First-principles data

crystal  space group  functional  computed band gap [eV]
Sr2CaAsN  No. 74  HSE  1.11
Gd4C2H2Se  No. 166  HSE  0.32